Simulation summary

Q: What does PET-MAD-S 1.6 (machine-learned potential) give for orthorhombic V2ReCuAs2 (space group Imma, No. 74)?
A: The volume is 14.4 Å³/atom.

Q: What does DFT (r2SCAN) give for hexagonal BaCdOPo (space group P63mc, No. 186)?
A: The energy of formation is -1.62 eV/atom.

Task: estimate the hybrid DFT (HSE06) result for rhombohedral Hf2ZnN (space group R-3m, No. 166).
Answer: density of states within about 0.2 eV of the Fermi level 0.287 states/eV per atom and mean Fermi velocity 6.107 10⁵ m/s

Task: estimate the DFT (r2SCAN) result for orthorhombic Ag2GeS2Te (space group Imm2, No. 44).
Answer: mean electron mass 0.10 m_e

Q: What does DFT (r2SCAN) give for tetragonal ZrPt2Zn (space group P4/mmm, No. 123)?
A: The energy of formation is -0.77 eV/atom.

Task: estimate the DFT (r2SCAN) result for orthorhombic YMoO3 (space group Pnma, No. 62) (under uniaxial strain of +2.4% in the [001] direction) (remark: not the ground state).
Answer: volume 12.4 Å³/atom

Task: estimate the OFR2 result for monoclinic Sn7C (space group Pm, No. 6) (sheared by +1.8% between the [001] and [010] axes).
Answer: density of states within about 0.2 eV of the Fermi level 0.216 states/eV per atom

Q: What does DD-RSH-CAM give for Cs3Ag3As2 (space group R-3m)?
A: The calculated smallest direct gap is 2.399 eV.

Q: What does DFT (r2SCAN) give for monoclinic Al3P2Sb (space group Cm, No. 8)?
A: The lowest optical phonon at the zone centre (negative if imaginary) is 62.07 cm⁻¹.

Task: estimate the hybrid DFT (HSE06) result for Sc2HfRh2 (space group P-3m1).
Answer: energy of formation -0.91 eV/atom

Q: What does DFT (PBEsol) give for TaZrC (space group P31m) (on the lattice of TaNbC)?
A: The density of states within about 0.2 eV of the Fermi level is 0.618 states/eV per atom.

Task: estimate the DFT (PBEsol) result for tetragonal LaZn4Ag2 (space group I4/mmm, No. 139).
Answer: lowest optical phonon at the zone centre (negative if imaginary) 53.85 cm⁻¹, resistivity from phonons at 300 K (in the basal plane) 21.77 μΩ cm, resistivity from phonons at 300 K (along c) 14.78 μΩ cm, electron-phonon coupling constant λ 0.384 and electrons' mean free path at 300 K 8.972 nm

Task: estimate the DFT (PBEsol) result for rhombohedral NiGeSb (space group R-3m, No. 166) (cell parameters taken from NiSnSb).
Answer: density of states within about 0.2 eV of the Fermi level 0.611 states/eV per atom, Drude plasma energy (mean over directions) 5.610 eV, Drude plasma energy (in the basal plane) 5.453 eV, Drude plasma energy (along c) 5.912 eV, resistivity times mean free path, ρλ (mean over directions) 10.58 10⁻¹⁶ Ω m² and resistivity times mean free path, ρλ (in the basal plane) 11.11 10⁻¹⁶ Ω m²

Task: estimate the DFT (PBEsol) result for tetragonal YNi2Si2 (space group I4/mmm, No. 139) (remark: without LO-TO splitting).
Answer: top optical phonon 403 cm-1

Q: What does PBEsol+DMFT give for orthorhombic V2Mn3Al (space group Cmmm, No. 65)?
A: The largest lasting moment of a d shell in the paramagnet is 1.082 μB, the largest instantaneous moment of a d shell is 2.269 μB and the mass enhancement of the quasiparticles is 2.143.

Task: estimate the r2SCAN+SOC result for tetragonal YPd4CuGa2 (space group P4/mmm, No. 123).
Answer: energy of formation -0.60 eV/atom

Task: estimate the DFT (r2SCAN) result for rhombohedral NaBiTe2 (space group R-3m, No. 166).
Answer: lowest optical phonon at the zone centre (negative if imaginary) 61.69 cm⁻¹, mean electronic relative permittivity 11.85 and long-wavelength refractive index (mean over directions) 3.443

Q: What does r2SCAN+rVV10 give for tetragonal TiPt3 (space group I4/mmm, No. 139)?
A: The energy of formation is -0.88 eV/atom.

Q: What does vdW-DF-cx give for rhombohedral Sc2InYN4 (space group R3m, No. 160)?
A: The volume is 12.4 Å³/atom.

Q: What does PET-MAD-S 1.6 (machine-learned potential) give for cubic Al4P3N (space group P-43m, No. 215)?
A: The shear modulus (Hill average) is 62.24 GPa, the Young's modulus (Hill average) is 155.6 GPa, the highest zone-centre vibration of the computed cell is 519.2 cm⁻¹, the energy of mixing from AlP and AlN in the F-43m structure is 196.2 meV/atom, the Poisson's ratio (Hill average) is 0.250 and the Vickers hardness (empirical estimate) is 9.398 GPa.

Task: estimate the DFT (r2SCAN) result for tetragonal HfV2N (space group P4/nmm, No. 129) (cell parameters taken from HfTa2N) (remark: doubtful).
Answer: density of states within about 0.2 eV of the Fermi level 0.542 states/eV per atom and spin polarisation near the Fermi level -4.16 %

Q: What does DFT (PBEsol) give for rhombohedral LiAg3TiSeS3 (space group R3m, No. 160)?
A: The energy of formation is -0.68 eV/atom.

Q: What does DFT (PBEsol) give for Cd3BeS3Te (space group R3m)?
A: The shear modulus (Hill average) is 21.74 GPa, the Young's modulus (Hill average) is 58.22 GPa, the elastic constant C11 is 90.45 GPa, the elastic constant C12 is 42.76 GPa and the elastic constant C13 is 43.17 GPa.

Task: estimate the PET-OMAD-S+D3(BJ) (machine-learned potential) result for trigonal InGeAsS (space group P3m1, No. 156).
Answer: energy of formation -0.26 eV/atom